DFT results

- peroxo species hosting self-trapped holes (charge state +2) in amorphous In-Ga-Zn-O (cation composition 1:4:1), in a few-Å radius around an O site at the VB edge, original nearest neighbors Ga 1.82 Å, Ga 1.91 Å, In 2.10 Å: DFT-r2SCAN (remark: a learned potential made the glass; not checked against measurements, and a related check on crystals missed; a single hole may be bound too weakly; one site in one model; includes a lasting rearrangement of the glass; the holes would rather be in the valence band) effective correlation energy U -0.47 eV
- W (110), bare, reaction HfCp(NMe2)3 → Hf(C5H5)(NMe2)2* + NMe2* (HfCp(NMe2)3 = (cyclopentadienyl)tris(dimethylamido)hafnium) at a full inhibitor layer of diethyl sulfide (bound by Et2S → C2H5S* + C2H5*; 2.7 per nm²), 1.48 nm² slab cell, gas phase at 10 Pa: transition-state theory on r2SCAN+rVV10 (remark: not checked against measurements; a product has no bond to the surface, and might desorb; from a constrained structure, not a true saddle; the inhibitors move aside, over an unknown barrier; the product can fall back, so it assumes a further step that takes 1 s; with estimated vibrations) log10 of the net rate per site in s⁻¹, ignoring competing reactions (150 °C) -33.0, log10 of the net rate per site in s⁻¹, ignoring competing reactions (250 °C) -30.5, log10 of the net rate per site in s⁻¹, ignoring competing reactions (350 °C) -28.8
- amorphous Ga-Zn oxide (Ga:Zn = 1:1), metal atom (of those within 4 Å) whose 1s level changes most at interstitial H (charge +1): LAK ΔSCF on r2SCAN geometries (remark: not checked against measurements; a learned potential made the glass; some sites include a lasting rearrangement of the glass) scatter (1σ) of the core-level Ga 2p binding-energy shift (over 5 sites where that is Ga) 0.25 eV
- tantalum carbide (TaC) (space group Fm$\bar{3}$m), bound O–vacancy pair, with the vacancy on the C site,, vacancy creation plus O insertion beside 6 Ta, H$_{2}$O dissociating to supply O and give off H$_{2}$, removed C at the pure element's chemical potential: PBEsol on rescaled r2SCAN geometries (remark: not checked against measurements) solution energy (without zero-point energy) 0.31 eV, solution energy (with zero-point energy from r2SCAN) 0.06 eV
- Si$_{3}$N$_{4}$(0001) (beta phase) with surface concentrations of 6.0 × 10¹⁴ F/cm² and 6.0 × 10¹⁴ NH/cm², ligand transfer F* + Sn(acac)2 → acac* + SnF(acac), which hands acac to a top Si atom (originally bonded to 3 N and 1 F), surface area of 1.50 nm² per cell: transition-state theory on r2SCAN+rVV10 (remark: this method missed its lab check on barriers; a lower path may exist) log10 of the rate constant of crossing the barrier in s⁻¹ (from the adsorbed state, 150 °C) -11.3, log10 of the rate constant of crossing the barrier in s⁻¹ (from the adsorbed state, 250 °C) -6.7, log10 of the rate constant of crossing the barrier in s⁻¹ (from the adsorbed state, 350 °C) -3.5
- a-InZnO (In:Zn = 1:3), O atom (bonded to 1 In and 2 Zn; 3.35 Å from the defect) at an O vacancy (charge 0; the missing O was bonded to 1 In and 3 Zn; nearest metals Zn at 1.7 Å, In at 1.9 Å, Zn at 1.9 Å, Zn at 2.2 Å and Zn at 3.0 Å): DFT-r2SCAN (remark: not checked against measurements; a learned potential made the glass; it may ionize in a larger cell; with the core hole its sign may differ) initial-state O 1s binding-energy shift (relative to its element's mean in the defect-free film) -0.34 eV, initial-state O 1s binding-energy shift (relative to the same atom without the defect) -0.17 eV
- non-crystalline Al$_{2}$O$_{3}$ layer over a non-crystalline InGa$_{3}$Zn$_{2}$O$_{8}$ underlayer, O atom (bonded to 2 Ga at 1.88 to 2.13 Å, 1 Al at 1.94 Å and 1 In at 2.42 Å; 2.8 Å from the defect's centre; 0.2 Å into the amorphous InGa3Zn2O8 from the interface) at an O vacancy with added Cl (charge +1; 0.8 Å into the amorphous InGa3Zn2O8 from the interface) in a stack: DFT-HSE06 (remark: one small model of the interface) intrinsic-atomic-orbital (IAO) charge of O (ground state) -0.78 e
- unmodified α-Al$_{2}$O$_{3}$(0001) surface, ligand transfer O* + SO2Cl2 → O-SO2Cl* + Cl*, which hands Cl to a top Al atom (originally bonded to 3 O), surface area of 1.37 nm² per cell: r2SCAN+rVV10 zero-point correction to the adsorption energy before reaction 0.03 eV, zero-point correction to the reaction energy (from the separated reactants to the product) 0.03 eV